Relaxed structures from a DFT study of a free-standing (10-10) film of 10 cation layers cut from α (corundum, R-3c) Ga2O3; indexed on a 5.0 × 5.0 × 13.4 Å cell, with 3 H2O taken up on each face per 67 Å² cell

They can include metastable forms, forms that only their symmetry keeps from distorting, and reference structures, such as a clean host or a free molecule. Many lattices were held, and may come from another functional. Learned potentials proposed many of the starting structures, and made any amorphous part.

A film (40 Ga, 12 H and 66 O atoms), relaxed in r2SCAN+rVV10:
118
Lattice="4.9907 0 0 0 13.4373 0 0 0 31.6" pbc="T T F"
H 1.726 7.776 6.986
H 4.028 5.521 7.777
H 1.319 2.447 7.933
O 3.073 5.538 7.921
O 1.52 8.024 7.89
O 2.249 2.508 8.198
H 1.14 9.438 8.466
H 4.761 7.79 8.567
O 3.122 12.655 8.581
O 0.894 10.183 9.097
Ga 2.435 0.813 9.18
O 4.383 3.496 9.25
H 4.966 4.305 9.195
Ga 2.39 6.922 9.165
Ga 2.564 4.167 9.259
O 0.99 5.518 9.327
O 4.185 7.819 9.363
O 0.627 0.966 9.548
Ga 2.383 11.262 9.473
O 3.261 5.626 10.612
Ga 0.037 9.277 10.644
Ga 0.026 2.505 10.717
Ga 0.017 6.375 10.727
O 1.504 7.862 10.672
O 3.355 10.202 10.735
O 3.44 1.145 10.765
O 1.613 12.252 10.844
O 1.771 3.344 10.879
Ga 0.045 13.256 10.905
O 4.228 7.867 11.997
Ga 2.478 8.617 12.149
O 0.74 1.159 12.179
Ga 2.497 1.979 12.227
O 4.03 3.363 12.189
Ga 2.516 4.787 12.156
O 1.005 10.015 12.185
O 0.773 5.617 12.323
Ga 2.496 11.467 12.29
O 4.211 12.331 12.349
O 1.759 3.382 13.512
O 3.271 10.063 13.478
Ga 0.013 4.188 13.614
O 3.487 5.622 13.614
Ga 4.979 7.031 13.599
Ga 0.023 10.878 13.631
Ga 4.973 0.295 13.715
O 1.494 12.292 13.702
O 3.234 1.115 13.792
O 1.74 7.838 13.751
O 0.759 5.612 14.925
O 4.216 12.305 14.967
O 0.979 1.117 15.114
Ga 2.502 2.536 15.072
Ga 2.495 6.422 15.058
O 4.009 7.852 15.068
Ga 2.498 9.249 15.073
Ga 2.484 13.14 15.122
O 4.239 3.365 15.193
O 0.76 10.072 15.214
O 3.246 1.12 16.407
O 1.734 7.85 16.386
Ga 4.982 1.949 16.528
O 1.515 3.368 16.486
Ga 0.01 4.782 16.478
Ga 4.986 8.673 16.527
O 3.476 10.07 16.533
Ga 4.99 11.5 16.542
O 3.268 5.616 16.633
O 1.735 12.31 16.675
O 4.25 3.37 17.808
O 0.755 10.083 17.848
Ga 2.511 4.19 17.886
O 1 5.63 17.898
Ga 2.481 0.297 17.986
Ga 2.471 7.043 17.968
Ga 2.506 10.89 18.001
O 3.997 12.3 17.986
O 0.735 1.102 18.088
O 4.214 7.858 18.122
O 3.273 5.59 19.252
Ga 4.988 6.454 19.31
O 1.721 12.304 19.277
O 3.455 1.121 19.411
Ga 4.988 2.505 19.373
O 1.753 3.325 19.422
O 1.488 7.906 19.415
Ga 4.969 13.134 19.444
Ga 0.016 9.304 19.45
O 3.257 10.054 19.603
O 0.723 1.14 20.721
Ga 2.448 4.665 20.696
O 4.044 3.339 20.835
O 0.88 5.668 20.756
Ga 2.468 1.978 20.884
O 4.129 7.719 20.866
O 0.99 10.059 20.928
Ga 2.477 11.547 20.873
Ga 2.457 8.643 20.956
O 4.224 12.295 20.988
O 1.867 3.518 22.052
Ga 0.11 6.659 22.127
O 3.3 10.102 22.237
Ga 4.92 0.317 22.341
O 3.102 0.988 22.35
O 1.504 12.403 22.273
H 2.518 0.179 22.405
Ga 0.058 3.671 22.42
Ga 0.104 10.999 22.435
O 1.6 7.737 22.503
O 4.362 5.267 23.021
H 2.724 10.131 23.033
H 1.353 8.483 23.134
O 0.245 1.976 23.402
H 1.175 2.037 23.668
O 0.974 9.896 23.71
O 4.412 12.383 23.679
H 3.457 12.4 23.824
H 0.767 10.143 24.614

A film (40 Ga, 12 H and 66 O atoms), relaxed in r2SCAN+rVV10:
118
Lattice="4.9907 0 0 0 13.4373 0 0 0 31.6" pbc="T T F"
H 1.725 7.753 6.985
H 3.181 2.509 7.643
H 4.022 5.49 7.797
O 3.063 5.501 7.919
O 1.517 8.001 7.889
O 2.377 2.427 8.173
H 1.126 9.411 8.467
H 4.751 7.766 8.567
O 3.107 12.618 8.577
O 0.878 10.157 9.096
Ga 2.407 0.775 9.17
H 4.984 4.315 9.206
Ga 2.382 6.901 9.169
O 4.386 3.516 9.263
Ga 2.551 4.147 9.277
O 0.986 5.508 9.333
O 4.175 7.794 9.362
Ga 2.369 11.231 9.474
O 0.617 0.96 9.551
O 3.249 5.613 10.619
Ga 0.027 9.261 10.647
Ga 0.013 2.481 10.697
Ga 0.007 6.36 10.735
O 1.493 7.845 10.674
O 3.34 10.175 10.738
O 3.428 1.107 10.766
O 1.594 12.227 10.84
O 1.764 3.312 10.86
Ga 0.03 13.241 10.905
O 4.22 7.846 12
O 0.731 1.136 12.182
Ga 2.49 1.943 12.222
O 4.02 3.336 12.182
Ga 2.51 4.759 12.159
Ga 2.47 8.6 12.151
O 0.992 9.996 12.188
O 0.766 5.59 12.322
Ga 2.48 11.451 12.291
O 4.199 12.305 12.351
O 1.752 3.356 13.503
O 3.255 10.041 13.48
Ga 0.005 4.161 13.609
O 3.48 5.597 13.614
Ga 4.97 7.007 13.602
Ga 0.007 10.854 13.634
Ga 4.965 0.269 13.716
O 1.481 12.269 13.706
O 3.225 1.089 13.794
O 1.73 7.815 13.751
O 0.752 5.587 14.923
O 4.204 12.281 14.97
O 0.97 1.094 15.115
Ga 2.493 2.51 15.069
Ga 2.485 6.399 15.057
O 3.998 7.828 15.068
Ga 2.484 9.225 15.075
Ga 2.473 13.117 15.125
O 4.231 3.34 15.19
O 0.746 10.048 15.216
O 3.237 1.096 16.408
O 1.722 7.826 16.386
Ga 4.974 1.924 16.529
O 1.507 3.344 16.483
Ga 0 4.755 16.475
Ga 4.973 8.649 16.528
O 3.462 10.045 16.535
Ga 4.976 11.474 16.545
O 3.26 5.593 16.632
O 1.722 12.285 16.677
O 4.242 3.347 17.807
Ga 2.503 4.167 17.884
O 0.991 5.605 17.896
O 0.741 10.058 17.851
Ga 2.473 0.272 17.987
Ga 2.461 7.022 17.968
Ga 2.491 10.868 18.003
O 3.987 12.277 17.989
O 0.727 1.08 18.089
O 4.204 7.833 18.123
O 3.264 5.567 19.251
Ga 4.98 6.426 19.307
O 1.712 12.281 19.28
O 3.447 1.1 19.412
Ga 4.98 2.485 19.373
O 1.746 3.304 19.421
O 1.478 7.881 19.416
Ga 4.962 13.115 19.445
Ga 0.004 9.277 19.454
O 3.246 10.031 19.604
O 0.716 1.119 20.722
Ga 2.441 4.644 20.697
O 4.036 3.317 20.835
O 0.871 5.646 20.757
Ga 2.461 1.957 20.883
O 4.119 7.697 20.866
O 0.98 10.035 20.929
Ga 2.471 11.521 20.873
Ga 2.446 8.62 20.959
O 4.216 12.273 20.989
O 1.859 3.496 22.052
Ga 0.098 6.638 22.127
O 3.291 10.081 22.239
Ga 4.916 0.296 22.343
O 1.498 12.381 22.273
H 2.513 0.157 22.405
O 3.096 0.967 22.35
Ga 0.05 3.649 22.42
Ga 0.096 10.979 22.435
O 1.589 7.714 22.506
O 4.348 5.244 23.016
H 2.715 10.11 23.034
H 1.342 8.461 23.136
O 0.238 1.955 23.403
H 1.169 2.017 23.668
O 0.965 9.876 23.71
O 4.407 12.363 23.681
H 3.452 12.381 23.826
H 0.759 10.125 24.615

A film (40 Ga, 12 H and 66 O atoms), relaxed in r2SCAN+rVV10:
118
Lattice="4.9907 0 0 0 13.4373 0 0 0 31.6" pbc="T T F"
H 1.733 7.775 6.982
H 3.187 2.529 7.639
H 4.029 5.51 7.791
O 3.07 5.523 7.916
O 1.526 8.023 7.887
O 2.384 2.448 8.172
H 1.134 9.434 8.465
H 4.761 7.787 8.564
O 3.112 12.638 8.573
O 0.885 10.179 9.095
Ga 2.416 0.795 9.169
H 0.001 4.337 9.202
Ga 2.392 6.924 9.166
O 4.395 3.538 9.26
Ga 2.56 4.168 9.275
O 0.996 5.53 9.33
O 4.184 7.816 9.359
Ga 2.377 11.252 9.474
O 0.626 0.982 9.551
O 3.258 5.635 10.616
Ga 0.036 9.279 10.646
Ga 0.021 2.504 10.694
Ga 0.016 6.381 10.733
O 1.503 7.866 10.672
O 3.349 10.196 10.737
O 3.437 1.13 10.765
O 1.605 12.251 10.84
O 1.772 3.336 10.859
Ga 0.041 13.265 10.907
O 4.23 7.867 11.998
Ga 2.48 8.623 12.148
O 0.741 1.16 12.183
Ga 2.499 1.969 12.221
O 4.028 3.36 12.18
Ga 2.518 4.785 12.158
O 1.003 10.018 12.186
O 0.775 5.612 12.32
Ga 2.493 11.472 12.29
O 4.21 12.329 12.351
O 1.761 3.38 13.502
O 3.269 10.064 13.479
Ga 0.013 4.182 13.608
O 3.491 5.62 13.613
Ga 4.983 7.029 13.6
Ga 0.02 10.879 13.633
Ga 4.975 0.295 13.717
O 1.742 7.837 13.75
O 1.494 12.292 13.705
O 3.235 1.113 13.794
O 0.763 5.609 14.921
O 4.216 12.304 14.97
O 0.98 1.116 15.118
Ga 2.503 2.534 15.068
Ga 2.498 6.421 15.056
O 4.012 7.85 15.067
Ga 2.499 9.247 15.073
Ga 2.485 13.138 15.126
O 4.24 3.362 15.189
O 0.76 10.071 15.214
O 3.247 1.119 16.411
O 1.737 7.847 16.386
Ga 4.984 1.947 16.532
O 1.516 3.365 16.482
Ga 0.012 4.78 16.474
Ga 4.989 8.671 16.527
O 3.476 10.068 16.533
Ga 4.99 11.497 16.544
O 3.271 5.614 16.63
O 1.734 12.309 16.679
O 4.253 3.367 17.806
Ga 2.513 4.186 17.883
O 1.003 5.626 17.895
O 0.755 10.081 17.85
Ga 2.483 0.299 17.992
Ga 2.477 7.039 17.967
Ga 2.505 10.889 18
O 3.996 12.298 17.987
O 0.735 1.101 18.098
O 4.219 7.855 18.121
O 3.278 5.589 19.249
Ga 0.004 6.446 19.309
O 1.721 12.306 19.28
O 3.459 1.121 19.42
Ga 4.988 2.511 19.379
O 1.756 3.321 19.417
O 1.493 7.901 19.414
Ga 4.969 13.133 19.442
Ga 0.017 9.296 19.452
O 3.258 10.051 19.602
O 0.724 1.145 20.741
Ga 2.455 4.652 20.693
O 4.051 3.35 20.835
O 0.892 5.668 20.76
Ga 2.475 1.976 20.905
O 4.138 7.722 20.863
O 0.994 10.052 20.928
Ga 2.48 11.538 20.868
Ga 2.461 8.638 20.954
O 4.229 12.283 20.984
O 1.871 3.498 22.049
Ga 0.12 6.666 22.126
O 3.303 10.102 22.241
Ga 4.927 0.313 22.325
O 3.092 0.943 22.34
O 1.5 12.388 22.27
H 2.495 0.144 22.398
Ga 0.081 3.685 22.43
Ga 0.104 10.994 22.434
O 1.611 7.74 22.505
O 4.374 5.28 23.026
H 2.726 10.13 23.036
H 1.362 8.485 23.135
O 0.112 2.033 23.428
O 0.97 9.895 23.713
O 4.416 12.395 23.684
H 3.458 12.407 23.809
H 4.3 1.951 23.96
H 0.762 10.142 24.618

A film (40 Ga, 12 H and 66 O atoms), relaxed in r2SCAN+rVV10:
118
Lattice="4.9907 0 0 0 13.4373 0 0 0 30.4" pbc="T T F"
H 1.018 7.634 6.997
H 3.423 2.502 7.156
H 1.251 12.778 7.171
O 1.8 8.134 7.272
O 2.163 12.748 7.496
O 2.546 2.474 7.564
H 1.42 9.023 7.7
O 1.637 5.504 8.111
H 0.131 4.472 8.44
O 0.998 10.155 8.482
H 4.906 11.347 8.487
Ga 2.31 0.878 8.577
O 4.506 3.718 8.595
Ga 2.649 4.118 8.744
O 4.229 12.047 8.724
Ga 2.525 7.035 8.751
O 0.544 1.115 8.907
O 4.28 7.685 8.859
Ga 2.476 11.243 8.873
Ga 0.069 9.281 9.929
O 3.394 1.151 10.089
Ga 0.016 2.534 10.093
O 3.295 5.585 10.094
Ga 4.987 13.165 10.145
O 1.764 3.361 10.25
O 1.502 7.808 10.16
O 3.314 10.032 10.211
O 1.757 12.375 10.17
Ga 4.897 6.565 10.308
O 0.72 1.15 11.506
O 0.999 10.064 11.535
Ga 2.474 1.931 11.604
O 4.012 3.33 11.571
Ga 2.501 4.77 11.615
O 4.23 7.863 11.565
Ga 2.511 8.699 11.573
O 0.764 5.592 11.706
Ga 2.495 11.514 11.672
O 4.233 12.334 11.721
O 1.737 3.371 12.893
O 3.248 10.1 12.902
Ga 4.978 4.172 13.017
Ga 0.014 10.883 12.989
Ga 4.975 0.297 13.053
O 3.488 5.585 13.059
Ga 0.014 7.032 13.097
O 1.491 12.314 13.082
O 3.229 1.12 13.173
O 1.756 7.848 13.17
O 0.768 5.608 14.341
O 4.207 12.329 14.336
O 0.97 1.128 14.493
Ga 2.49 2.535 14.466
Ga 2.505 6.431 14.487
O 4.004 7.843 14.512
Ga 2.487 9.259 14.475
Ga 2.477 13.149 14.513
O 4.229 3.363 14.6
O 0.744 10.079 14.589
O 3.239 1.137 15.81
O 1.734 7.852 15.8
Ga 4.982 1.958 15.925
O 1.509 3.372 15.888
Ga 0.01 4.784 15.913
Ga 4.987 8.681 15.934
O 3.466 10.087 15.907
Ga 4.972 11.505 15.885
O 3.263 5.605 16.059
O 1.712 12.323 16.063
O 4.252 3.365 17.23
O 0.734 10.094 17.226
Ga 2.51 4.18 17.303
O 0.994 5.629 17.342
Ga 2.48 10.92 17.347
O 3.986 12.338 17.317
Ga 2.51 0.332 17.41
Ga 2.484 7.04 17.382
O 0.753 1.113 17.498
O 4.234 7.842 17.506
O 3.262 5.62 18.695
O 1.739 12.317 18.678
Ga 0 13.134 18.727
Ga 0.018 2.511 18.827
O 1.737 3.348 18.835
Ga 0.007 6.443 18.786
O 1.518 7.882 18.829
Ga 4.97 9.28 18.795
O 3.495 1.147 18.865
O 3.217 10.063 18.893
Ga 2.404 4.645 20.093
O 4.261 7.851 20.15
O 0.82 1.179 20.189
O 3.999 3.403 20.24
O 4.254 12.274 20.229
O 0.801 5.626 20.306
Ga 2.512 8.679 20.305
O 0.9 10.061 20.31
Ga 2.494 11.485 20.255
Ga 2.566 1.928 20.472
O 1.787 3.525 21.541
O 3.041 10.097 21.492
Ga 4.974 13.406 21.525
Ga 0.032 4.174 21.65
Ga 0.156 7.093 21.655
O 1.736 12.602 21.676
O 2.012 7.494 21.803
Ga 4.807 10.333 21.822
O 3.496 1.055 21.918
H 2.413 13.301 21.913
H 2.627 6.74 21.957
O 4.134 5.706 22.288
H 3.917 2.186 22.7
O 0.052 8.737 22.835
O 4.662 11.9 22.903
O 4.298 3.075 23.128
H 0.929 8.709 23.243
H 3.751 11.871 23.229
H 3.516 3.576 23.403

A film (40 Ga, 12 H and 66 O atoms), relaxed in r2SCAN+rVV10:
118
Lattice="4.9907 0 0 0 13.4373 0 0 0 30.4" pbc="T T F"
H 3.965 0.915 6.996
H 3.731 6.052 7.174
H 1.558 9.215 7.158
O 3.183 1.414 7.273
O 2.819 6.023 7.498
O 2.435 9.187 7.565
H 3.565 2.303 7.704
O 3.346 12.218 8.111
H 4.851 11.184 8.439
O 3.986 3.431 8.486
H 0.078 4.622 8.491
Ga 2.673 7.591 8.577
O 0.476 10.43 8.594
Ga 2.459 0.313 8.749
O 0.755 5.321 8.728
Ga 2.332 10.833 8.746
O 0.704 0.961 8.858
Ga 2.508 4.518 8.877
O 4.44 7.826 8.907
Ga 4.917 2.557 9.934
Ga 4.987 6.44 10.147
O 1.59 7.861 10.089
Ga 4.967 9.245 10.09
O 1.687 12.297 10.092
O 3.482 1.083 10.16
O 1.672 3.308 10.214
O 3.228 5.649 10.174
O 3.218 10.071 10.249
Ga 0.084 13.277 10.303
O 3.988 3.339 11.539
O 4.264 7.86 11.506
O 0.755 1.137 11.562
Ga 2.475 1.974 11.574
Ga 2.51 8.641 11.606
O 0.969 10.041 11.568
Ga 2.479 11.48 11.612
Ga 2.492 4.787 11.674
O 0.753 5.608 11.727
O 4.216 12.302 11.699
O 1.739 3.375 12.904
O 3.241 10.08 12.894
Ga 4.974 4.157 12.997
Ga 0 10.884 13.008
Ga 4.971 0.308 13.094
O 3.497 5.585 13.087
Ga 0.012 7.004 13.051
O 1.492 12.294 13.056
O 3.23 1.122 13.169
O 1.754 7.829 13.173
O 4.213 12.318 14.329
O 0.78 5.6 14.352
O 0.986 1.119 14.507
Ga 2.506 2.533 14.476
Ga 2.511 6.417 14.515
O 4.012 7.835 14.486
Ga 2.492 9.247 14.472
Ga 2.476 13.138 14.488
O 4.248 3.353 14.592
O 0.746 10.068 14.595
O 3.262 1.122 15.797
O 1.747 7.841 15.803
Ga 0.006 1.962 15.924
O 1.537 3.363 15.915
Ga 0.03 4.775 15.912
Ga 0.002 8.658 15.912
O 3.463 10.083 15.902
Ga 4.972 11.485 15.891
O 3.281 5.596 16.079
O 1.716 12.314 16.054
O 4.274 3.357 17.223
O 0.724 10.083 17.228
Ga 2.466 10.908 17.338
O 3.991 12.326 17.318
Ga 2.528 0.319 17.385
Ga 2.529 4.173 17.376
O 1.019 5.604 17.358
Ga 2.506 7.022 17.385
O 0.777 1.105 17.486
O 4.239 7.834 17.481
O 3.295 5.604 18.711
O 1.739 12.302 18.686
Ga 0.009 13.143 18.715
O 3.515 1.133 18.834
Ga 0.069 2.515 18.795
Ga 0.041 6.406 18.787
O 1.494 7.851 18.815
Ga 4.922 9.254 18.772
O 1.777 3.354 18.906
O 3.185 10.068 18.889
O 4.179 7.848 20.086
O 0.855 1.147 20.155
O 4.062 3.363 20.193
O 4.273 12.293 20.24
Ga 2.552 2.034 20.336
Ga 2.6 4.803 20.325
Ga 2.432 8.704 20.285
O 0.84 10 20.322
Ga 2.525 11.519 20.253
O 0.856 5.628 20.38
O 1.85 3.476 21.533
O 2.989 10.131 21.474
Ga 0.075 13.388 21.495
Ga 0.073 4.051 21.633
Ga 0.014 7.03 21.568
O 1.822 12.66 21.709
O 3.777 5.61 21.836
O 1.837 7.609 21.826
Ga 4.761 10.204 21.839
O 3.599 1.087 21.895
H 2.425 6.828 21.926
H 2.489 13.352 21.944
H 3.882 1.882 22.499
O 4.654 8.517 22.827
O 4.801 11.751 22.904
O 4.448 3.132 23.136
H 3.72 8.524 23.088
H 3.633 3.574 23.404
H 0.652 11.807 23.375

A film (40 Ga, 12 H and 66 O atoms), relaxed in r2SCAN+rVV10:
118
Lattice="4.9907 0 0 0 13.4373 0 0 0 30.4" pbc="T T F"
H 3.857 0.901 7.008
H 1.849 6.106 7.034
O 3.042 1.344 7.276
H 3.771 9.389 7.319
O 2.691 6.162 7.505
O 2.837 9.397 7.581
H 3.609 2.593 7.912
O 3.892 3.389 8.515
H 0.011 4.563 8.465
H 0.077 11.089 8.482
Ga 2.731 7.71 8.57
O 0.665 10.307 8.581
O 3.716 12.304 8.573
O 0.679 5.254 8.7
Ga 2.426 0.424 8.779
Ga 2.488 10.885 8.838
O 0.651 1.002 8.878
Ga 2.425 4.525 8.914
O 4.503 7.785 8.933
O 1.645 12.287 10.028
Ga 4.939 2.445 10.074
O 1.66 7.915 10.086
Ga 0.069 9.213 10.121
Ga 4.891 13.112 10.084
O 3.429 1.114 10.218
O 3.218 5.621 10.168
Ga 4.967 6.397 10.156
O 1.646 3.33 10.255
O 3.312 10.066 10.321
O 0.723 1.123 11.504
O 4.306 7.848 11.517
Ga 2.431 1.96 11.615
O 3.977 3.344 11.575
Ga 2.569 8.66 11.635
O 1.006 10.065 11.592
Ga 2.459 11.509 11.622
Ga 2.491 4.769 11.692
O 0.762 5.612 11.722
O 4.197 12.31 11.698
O 1.723 3.372 12.923
O 3.251 10.081 12.926
Ga 4.962 0.305 13.034
Ga 4.963 4.158 13.024
Ga 4.985 10.893 13.022
O 3.499 5.588 13.089
Ga 0.034 7.006 13.068
O 1.481 12.311 13.052
O 3.218 1.12 13.187
O 1.775 7.832 13.178
O 4.209 12.319 14.33
O 0.784 5.6 14.354
O 0.964 1.115 14.495
Ga 2.496 2.517 14.486
Ga 2.519 6.429 14.516
O 4.027 7.832 14.503
Ga 2.496 9.255 14.493
Ga 2.47 13.14 14.498
O 4.23 3.356 14.612
O 0.752 10.074 14.605
O 3.245 1.124 15.817
O 1.753 7.846 15.81
Ga 4.986 1.947 15.932
O 1.517 3.359 15.905
Ga 0.025 4.778 15.922
Ga 0.007 8.667 15.933
O 3.476 10.081 15.92
Ga 4.977 11.496 15.894
O 3.277 5.596 16.079
O 1.719 12.315 16.059
O 4.263 3.354 17.24
O 0.741 10.086 17.239
Ga 2.521 4.17 17.321
O 3.993 12.331 17.322
Ga 2.52 0.322 17.411
O 1.009 5.62 17.356
Ga 2.501 7.029 17.398
Ga 2.484 10.91 17.354
O 0.764 1.104 17.504
O 4.247 7.834 17.507
O 3.279 5.608 18.709
O 1.747 12.306 18.684
Ga 0.01 13.132 18.729
Ga 0.031 2.505 18.835
Ga 0.023 6.434 18.802
O 1.526 7.874 18.833
Ga 4.971 9.265 18.8
O 3.505 1.139 18.869
O 1.748 3.345 18.855
O 3.221 10.059 18.901
Ga 2.429 4.642 20.119
O 4.256 7.835 20.143
O 0.833 1.171 20.192
O 4.013 3.39 20.249
O 4.273 12.271 20.231
O 0.828 5.626 20.331
Ga 2.513 8.686 20.307
O 0.9 10.03 20.335
Ga 2.515 11.498 20.263
Ga 2.578 1.921 20.476
O 3.045 10.116 21.49
Ga 0.002 13.397 21.53
O 1.797 3.511 21.556
Ga 0.043 4.163 21.657
Ga 0.147 7.084 21.667
O 1.753 12.606 21.687
O 1.982 7.547 21.82
Ga 4.822 10.302 21.836
O 3.515 1.045 21.925
H 2.573 6.772 21.942
H 2.43 13.307 21.924
O 4.102 5.687 22.257
H 3.933 2.177 22.709
O 4.861 8.656 22.854
O 4.682 11.872 22.91
O 4.302 3.071 23.138
H 3.963 8.615 23.213
H 3.766 11.85 23.224
H 3.51 3.566 23.392
